First-principles data

- the reaction CO* → C* + O* on Al-terminated NiAl(100): rev-vdW-DF2 stretched C-O bond length in the TS geometry (bond breaking) 2.03 Å, transition-state imaginary-mode wavenumber with immobile slab atoms, sign dropped 246 cm⁻¹, q_ads(TS), net Bader charge -3.26 e, zero-point energy correction to the forward activation energy -0.03 eV
- CO* → C* + O* at the Si-terminated TaSi2(10-12) surface covered beforehand by 15.7 Si per square nanometre, 1.53 nm² cell: rev-vdW-DF2 (remark: the layer has a lower arrangement that the search missed; the saddle has no imaginary mode on a rigid slab; the surface itself rearranges; the layer is metastable) stretched C-O bond length in the TS geometry (bond breaking) 1.57 Å, q_ads(TS), net Bader charge -2.79 e, zero-point energy correction to the forward activation energy -0.03 eV